Calculations on the gas-phase reaction Al(NEt2)3 + H2S → Al(NEt2)2(SH) + HNEt2 with ωB97M-V//PBE0-D3(BJ) (remark: not checked against measurements; the reactants first form a complex; the barrier from the reactants' complex may be much higher) yield an apparent enthalpy barrier of the single step at 298 K, relative to infinitely separated reactants of -12.8 kJ/mol, a ΔG^‡ at 298 K, 1 bar for one step, referenced to isolated reactants of 36 kJ/mol, a ΔG^‡ at 500 K, 1 bar for one step, referenced to isolated reactants of 69 kJ/mol and a ΔG^‡ at 700 K, 1 bar for one step, referenced to isolated reactants of 103 kJ/mol.
Calculations on the gas-phase reaction Sn(NEtMe)4 + NH3 → Sn(NH2)(NEtMe)3 + HNEtMe with ωB97M-V//PBE0-D3(BJ) (remark: not checked against measurements; the barrier from the reactants' complex may be much higher) yield an apparent enthalpy barrier of the single step at 298 K, relative to infinitely separated reactants of 38.7 kJ/mol, a ΔG^‡ at 298 K, 1 bar for one step, referenced to isolated reactants of 90 kJ/mol, a ΔG^‡ at 500 K, 1 bar for one step, referenced to isolated reactants of 124 kJ/mol and a ΔG^‡ at 700 K, 1 bar for one step, referenced to isolated reactants of 157 kJ/mol.
With PBE0-D3(BJ)//ωB97X-D3(BJ), we obtain for the gas-phase abstraction Zn(C2H5)2 + OH → Zn(C2H4)(C2H5) + H2O (remark: the same calculation in ωB97M-V missed its lab check on activation energies) a ΔH‡(298 K) relative to separated reactants on the doublet surface of -102.6 kJ/mol.
With PW6B95-D3(BJ)//ωB97X-D3(BJ), we obtain for the gas-phase protolysis Ni(CH2CHCH2)Cp + HCl → NiCpCl + CH3CHCH2 (remark: the same calculation in ωB97M-V missed its lab check on activation energies) an activation enthalpy ΔH‡ at 298 K for the triplet pathway from isolated reactants of 71.2 kJ/mol.
Calculations on the gas-phase reaction CH3NC(CH3)NCO → CH3NCCH2 + NHCO with ωB97M(2)//ωB97M-V (remark: the same calculation in ωB97M-V missed its lab check on main-group barriers) yield a ΔH‡ at 298 K for one step of 177.9 kJ/mol.
Calculations on the gas-phase reaction AsH2(NEtMe) → AsH + HNEtMe with ωB97M-V//PBE0-D3(BJ) (remark: not checked against measurements; the products need a change of spin) yield an enthalpy of activation, ΔH‡, at T = 298 K for one step of 175.7 kJ/mol, a ΔG‡ (298 K, 1 bar), one step of 176 kJ/mol, a ΔG‡ (500 K, 1 bar), one step of 176 kJ/mol and a ΔG‡ (700 K, 1 bar), one step of 177 kJ/mol.
Calculations on the silyl-transfer reaction Al(CH3)2Cl + SiH2Cl2 → Al(SiHCl2)(CH3)2 + HCl in the gas phase with r2SCAN-D4//ωB97X-D3(BJ) (remark: not checked against measurements; the saddle lies below the separated products) yield an enthalpy of activation at 298 K (singlet pathway, from separated reactants) of 143.3 kJ/mol.
Calculations on the gas-phase reaction SiCl3(CH2CH2CH3) + cyclo[OSiH2OSiH2OSiH2OSiH2] → SiCl2(CH2CH2CH3)(OSiH2OSiH2OSiH2OSiH2Cl) (second reactant: a molecular model of a siloxane ring of four Si; surface modeled: silica) with PW6B95-D3(BJ)//ωB97X-D3(BJ) (remark: not checked against measurements; part of the path wasn't followed, so the barrier may be higher) yield an enthalpy of activation at 298 K (singlet pathway, from separated reactants) of 93.6 kJ/mol.
Calculations on the gas-phase reaction Ta(NEt2)5 + H2O → Ta(NEt2)4(OH) + HNEt2 with ωB97M(2)//PBE0-D3(BJ) (remark: not checked against measurements; the reactants first form a complex; the barrier from the reactants' complex may be much higher) yield an apparent enthalpy barrier of the single step at 298 K, relative to infinitely separated reactants of -0.9 kJ/mol.
With ωB97M(2)//ωB97M-V, we obtain for the gas-phase reaction La(OMe)3 + NH3 → La(NH2)(OMe)2 + MeOH (remark: not checked against measurements; the saddle lies below the separated products; the reactants first form a complex; the barrier from the reactants' complex may be much higher) an apparent enthalpy barrier of the single step at 298 K, relative to infinitely separated reactants of -8.1 kJ/mol.
Calculations on the gas-phase reaction Sb(SiMe3)3 + NH3 → Sb(SiMe3)2(NH2) + SiHMe3 with PBE0-D3(BJ) (remark: not checked against measurements; the barrier from the reactants' complex may be much higher) yield an apparent enthalpy barrier of the single step at 298 K, relative to infinitely separated reactants of 223.9 kJ/mol and an activation entropy at 298 K and 1 bar for a single step, relative to separated reactants of -135 J/(mol K).
Calculations on gas-phase ligand exchange between HfF4 and SiH2Cl2 to form HfClF3 and SiH2ClF with PBE0-D3(BJ)//ωB97X-D3(BJ) (remark: not checked against measurements) yield an enthalpy of activation at 298 K (singlet pathway, from separated reactants) of 29.3 kJ/mol.
Calculations on the vapor-phase conversion of RhCl(PF3) into RhH(OH)Cl(PF3) via H2O oxidative addition with PBE0-D3(BJ)//ωB97X-D3(BJ) (remark: the same calculation in ωB97M-V missed its lab check on activation energies) yield an enthalpy of activation at 298 K (singlet pathway, from separated reactants) of 22.7 kJ/mol.
With PW6B95-D3(BJ)//ωB97X-D3(BJ), we obtain for the gas-phase oxidative addition WCp2 + H2O → WHCp2(OH) (remark: the same calculation in ωB97M-V missed its lab check on activation energies; strong spin-orbit coupling is left out) an activation enthalpy ΔH‡ at 298 K for the triplet pathway from isolated reactants of 117.3 kJ/mol.
Calculations on the vapor-phase conversion of Ir(CH2CHCH2)(CO)3 into Ir(CH2CHCH2)(SiH3)2(CO)3 via Si2H6 oxidative addition with PBE0-D3(BJ)//ωB97X-D3(BJ) (remark: the same calculation in ωB97M-V missed its lab check on activation energies; part of the path wasn't followed, so the barrier may be higher) yield an enthalpy of activation at 298 K (singlet pathway, from separated reactants) of 59.5 kJ/mol.
Calculations on the gas-phase reaction SiH2Cl2 + NH3 → SiH2Cl(NH2) + HCl with PBE0-D3(BJ) (remark: not checked against measurements; the saddle lies below the separated products; the barrier from the reactants' complex may be much higher) yield an apparent enthalpy barrier of the single step at 298 K, relative to infinitely separated reactants of 27.7 kJ/mol and an activation entropy at 298 K and 1 bar for a single step, relative to separated reactants of -150 J/(mol K).
With ωB97M-V//PBE0-D3(BJ), we obtain for the gas-phase reaction Cu(thd)2 + H2 → CuH(thd) + Hthd (thd: 2,2,6,6-tetramethyl-3,5-heptanedionato) (remark: not checked against measurements; the saddle lies below the separated products; oxidative addition wasn't searched) an apparent enthalpy barrier of the single step at 298 K, relative to infinitely separated reactants of 131.4 kJ/mol, a ΔG^‡ at 298 K, 1 bar for one step, referenced to isolated reactants of 163 kJ/mol, a ΔG^‡ at 500 K, 1 bar for one step, referenced to isolated reactants of 185 kJ/mol and a ΔG^‡ at 700 K, 1 bar for one step, referenced to isolated reactants of 209 kJ/mol.
With PBE0-D3(BJ)//ωB97X-D3(BJ), we obtain for the silyl-transfer reaction Hf(CH3O)4 + SiH4 → Hf(CH3O)3(SiH3) + CH3OH in the gas phase (remark: not checked against measurements; the saddle lies below the separated products) an enthalpy of activation at 298 K (singlet pathway, from separated reactants) of 130.3 kJ/mol.
With PBE0-D3(BJ), we obtain for the gas-phase reaction Al(CH3CH2CH2CH2)(CH3)2 → Al(C2H5)(CH3)2 + C2H4 (remark: the same calculation in ωB97M-V missed its lab check on main-group barriers) a ΔH‡ at 298 K for one step of 159.2 kJ/mol and a single-step activation entropy at 298 K and 1 bar of -8 J/(mol K).
Calculations on the gas-phase reaction LaEt3 + NH3 → LaEt2(NH2) + C2H6 with PBE0-D3(BJ) (remark: not checked against measurements; the reactants first form a complex; the barrier from the reactants' complex may be much higher) yield an apparent enthalpy barrier of the single step at 298 K, relative to infinitely separated reactants of -31.2 kJ/mol and an activation entropy at 298 K and 1 bar for a single step, relative to separated reactants of -133 J/(mol K).
Calculations on the gas-phase reaction HCl + Si(OSiH3)3 → H + SiCl(OSiH3)3 (second reactant: a molecular model of an E′ centre, which is a threefold Si with an unpaired electron; surface modeled: silica) with PBE0-D3(BJ)//ωB97X-D3(BJ) (remark: not checked against measurements) yield a ΔH‡(298 K) relative to separated reactants on the doublet surface of 21.5 kJ/mol.
Calculations on the gas-phase reaction MoCl5 + HF → MoFCl4 + HCl with r2SCAN-D4//PBE0-D3(BJ) (remark: not checked against measurements; the barrier from the reactants' complex may be much higher) yield an apparent enthalpy barrier of the single step at 298 K, relative to infinitely separated reactants of 5.4 kJ/mol.
Calculations on gas-phase protolytic ligand exchange between RhCl(CO)2 and CH3CH(CH3)OH forming Rh(CH3CH(CH3)O)(CO)2 and HCl with ωB97M-V//ωB97X-D3(BJ) (remark: this method missed its lab check on activation energies; the saddle lies below the separated products) yield an enthalpy of activation at 298 K (singlet pathway, from separated reactants) of 20.8 kJ/mol.
Calculations on the gas-phase reaction VMe4 + NH3 → VMe3(NH2) + CH4 with CCSD(T)//PBE0-D3(BJ) (remark: not checked against measurements; the barrier from the reactants' complex may be much higher) yield an apparent enthalpy barrier of the single step at 298 K, relative to infinitely separated reactants of 59.1 kJ/mol.
With ωB97M-V//ωB97X-D3(BJ), we obtain for gas-phase ligand exchange between Nb(CH3)3Cl2 and Si2H6 to form NbH(CH3)3Cl and SiH3SiH2Cl (remark: not checked against measurements) an enthalpy of activation at 298 K (singlet pathway, from separated reactants) of 98.3 kJ/mol.
Calculations on the gas-phase reaction Hf(MeCp)2(CH3)2 + B(OH)(OSiH3)2 → Hf(OB(OSiH3)2)(MeCp)2(CH3) + CH4 (second reactant: a molecular model of boron's hydroxyl; surface modeled: silica) with r2SCAN-D4//ωB97X-D3(BJ) (remark: not checked against measurements) yield an enthalpy of activation at 298 K (singlet pathway, from separated reactants) of 14.0 kJ/mol.
Calculations on the gas-phase reaction TiCp(NMe2)3 → TiCpH(NMe2)2 + MeN=CH2 with ωB97M(2)//PBE0-D3(BJ) (remark: not checked against measurements) yield an enthalpy of activation, ΔH‡, at T = 298 K for one step of 210.4 kJ/mol.
With RPBE//PBE0-D3(BJ), we obtain for the gas-phase reaction AlH2(CH3CH(CH3)O) → AlH3 + CH3C(CH3)O (remark: the same calculation in ωB97M-V missed its lab check on main-group barriers; the saddle lies below the separated products) a ΔH‡ at 298 K for one step of 111.5 kJ/mol.
Calculations on the gas-phase reaction WBr4 + NH3 → WBr3(NH2) + HBr with CCSD(T)//PBE0-D3(BJ) (remark: not checked against measurements; the barrier from the reactants' complex may be much higher) yield an apparent enthalpy barrier of the single step at 298 K, relative to infinitely separated reactants of 56.0 kJ/mol.
With ωB97M(2)//PBE0-D3(BJ), we obtain for the gas-phase reaction SiH3(SMe) → SiH2 + MeSH (remark: not checked against measurements; the saddle lies below the separated products) an enthalpy of activation, ΔH‡, at T = 298 K for one step of 257.1 kJ/mol.
Calculations on the gas-phase reaction HfCl3(NHtBu) → HfCl3(NH2) + Me2C=CH2 with r2SCAN-D4//PBE0-D3(BJ) (remark: not checked against measurements) yield an enthalpy of activation, ΔH‡, at T = 298 K for one step of 242.1 kJ/mol.
Calculations on the gas-phase reaction CH2CHI → C2H2 + HI with rev-vdW-DF2//PBE0-D3(BJ) (remark: the same calculation in ωB97M-V missed its lab check on main-group barriers) yield a ΔH‡ at 298 K for one step of 236.2 kJ/mol.